Calculated properties

With HSE06 ΔSCF on r2SCAN+rVV10 geometries, we obtain for an O atom (in C5H9O2; bonded to H and C; donating an H bond to O) of reacted acetylacetone (enol) (turned into C5H9O2 (with H from the slab, on Si)) on Si(100)-(2×1), with one H on each dimer atom (coverage 0.85 per nm²) (remark: not checked against measurements; other products may be lower) a core-level O 1s binding-energy shift (relative to O bonded to H and C in gaseous Hacac) of -1.36 eV.
With DFT (PBEsol), we obtain for an adsorbed Ta2 cluster on the basal plane of monolayer 1T-HfS2 (lowest-energy geometry found, no chemical reaction with the support) (remark: the same calculation in r2SCAN+rVV10 missed its lab check; rests on an intact structure that is metastable against reacting with the surface) a −E_form per atom of the adsorbed cluster, relative to isolated adatoms (positive = stable) of -0.53 eV, a binding energy of one atom to the rest of the adsorbed cluster, relative to an isolated adatom (positive if bound) of -1.07 eV, an E_form per atom (vs. bulk metal) of 3.12 eV and a binding energy per atom relative to free atoms (positive = bound) of 5.81 eV.
Calculations on an O atom (bonded to 2 Ga and 2 Zn; 3.52 Å from the defect) at interstitial H (charge +1; as a hydroxyl; nearest metals Ga at 2.3 Å, In at 2.4 Å, Ga at 2.5 Å, Ga at 2.8 Å and In at 3.0 Å) in a-InGaZnO (In:Ga:Zn = 2:1:1) with LAK on r2SCAN geometries (remark: such values missed their lab check; a learned potential made the glass; the sign means little, as η is near 1) yield a nuclear quadrupole coupling constant C_Q of ¹⁷O of -2.83 MHz.
With RPBE, we obtain for a substitutional Co dopant in gold (space group Fm-3m) an on-site magnetic moment of the solute of 2.0 Bohr magnetons and a difference in total spin moment between the defective and perfect supercells, M(defect) − M(perfect) of 2.0 Bohr magnetons.
Calculations on antipolar orthorhombic (Pbca) Hf0.5Zr0.5O2 doped with 6.25 cat.% Ga, charge-compensated by oxygen vacancies on 1.56% of the O sites (lattice-matched to the polar phase's (111) plane under -2% biaxial strain, own minimum-energy orientation, cation disorder from a single Hf15Zr15Ga2O63 SQS) with HSE06 on r2SCAN+rVV10 geometries (remark: not checked against measurements) yield a calculated E_gap (counting any defect levels) of 5.0 eV.
Calculations on a shorted capacitor of wurtzite Al0.67Sc0.33N (0001) on Pt(111) and under Ti-ended TiN(111) (8 cation planes thick, ordered alloy with zigzag chains of the rarer cation, fcc Pt and rock-salt TiN strained to fit the film, abrupt single-domain model, at the top electrode) with spin-polarized r2SCAN+rVV10 on geometries relaxed without spin (remark: the same calculation in r2SCAN+rVV10 missed its lab check; the top electrode is strained by up to 5.6%; includes any change in the interface's bonding) yield an electron barrier change ΔΦ_n upon polarization switching (away from the electrode minus toward it) of -1.04 eV.
Calculations on 25 cation% Mg-doped layered hexagonal ZnO (buckling suppressed, dopants filling complete columns parallel to c) (unstrained Zn36Mg12O48 supercell) with HSE06 on r2SCAN+rVV10 geometries (remark: this method missed its lab check) yield a calculated E_gap (counting any defect levels) of 2.9 eV.
Calculations on an intermediate of the gas-phase ligand exchange WOCl4 + Al(N(CH3)2)3 → WO(N(CH3)2)Cl3 + Al(N(CH3)2)2Cl (spin singlet, original and newly formed bonds coexisting) with PW6B95-D3(BJ)//ωB97X-D3(BJ) (ωB97X-V for some structures) (remark: not checked against measurements) yield a H(298 K) − ΣH(free reactants, 298 K) of -148.3 kJ/mol.
With r2SCAN+rVV10//rev-vdW-DF2, we obtain for TiNF2(ads) → TiNF(ads) + F(ads) on TiN(100) with mixed N/Ti termination (remark: this method puts whole depositions too far uphill) a ΔE_r (each adsorbed species calculated separately) of 1.18 eV.
Calculations on hydrolytic cleavage of the silicon–oxygen bond of the SiO2 model compound Si(OH)F2-OSi(OH)3 by H3O⁺ in aqueous acid (3 additional explicit water molecules, 1 M etchant, associative pathway, not the lowest path found) with ωB97M-V/SMD//B3LYP-D4 (remark: this method missed its lab check; probably too high, as the hydronium must stay beside the bond) yield a Gibbs free energy of activation ΔG‡ at 25 °C for the greatest climb from the reactants or any previously reached minimum of 83.3 kJ/mol.
Calculations on a two-atom system of uncharged Ba and Lu in free space (lowest-energy state found, μ > 0 for Lu(δ+) polarity) with scalar-relativistic r2SCAN yield a dipole moment at a separation of 0.4 Å of 0.69 D, a dipole moment at a separation of 0.45 Å of 4.62 D, a dipole moment at a separation of 0.5 Å of 1.44 D, a dipole moment at a separation of 0.6 Å of 0.17 D, a dipole moment at a separation of 0.7 Å of -4.26 D and a dipole moment at a separation of 0.8 Å of -5.92 D.
Calculations on a single W atom on unsupported pristine trigonal-prismatic (1H) monolayer WSe2 at 4% equibiaxial tensile strain with HSE06+rVV10 on r2SCAN+rVV10 geometries (remark: the same calculation in r2SCAN+rVV10 missed its lab check; the top is a crossing of two electronic states) yield an E_TS − E_free atom for penetration through the sheet of -1.36 eV.